Calculated properties

## TaLiO$_{3}$(010) slab (Cmcm), 7.5 Å thick film
PET-OMat-S (machine-learned potential) results
surface energy: 2.70 J/m2

## AgGaNBr (R3m), (11-20) surface, 10.0 Å film
LDA results
remark: doubtful: it includes the strain energy of another functional's geometry
surface energy: 0.49 J/m2